DFT results

According to r2SCAN+rVV10, a gain peak (mostly the symmetric B-H stretch of BH2 bonded to Ge and Si) in the infrared difference spectrum (after less before, reacting groups only, field normal to the surface, 20 cm-1 line width) of the step B2H6(g) → BH3* + BH3(g) (at the two atoms of one dimer (bare Si and bare Ge)) on otherwise H-covered Si(001)-2×1 (2.4 nm² cell) (remark: not checked against measurements; this method's intensities are noisy on Si and Ge, and weak ones by twofold or more; the product may have lower forms) has an increase in I_IR per cell, reported as one line of the same peak amplitude of 23 km/mol.